First-principles data

Compound, System, Method, Remark, Intensity-weighted average harmonic wavenumber [cm⁻¹], Harmonic frequency ω of the deuterated analog (D for H) [cm⁻¹]
α-cristobalite SiO2(101) surface with 4.9 single silanol groups per nm², "band of the Si-O stretch of OH bonded to Hf and Si (mixed with the torsion of OH bonded to Si; 2 modes per cell) at the reacting site before the step Hf-O-H* + SiH3(NiPr2) → Hf-O-SiH3* + HNiPr2 (earlier: HfCl4 binds at O-H and loses Cl as HCl, then H2O replaces the grafted group's Cl with OH, releasing HCl (three times)), simulation cell of 1.6 nm²", r2SCAN+rVV10, such values missed their lab check in r2SCAN+rVV10, 843, 720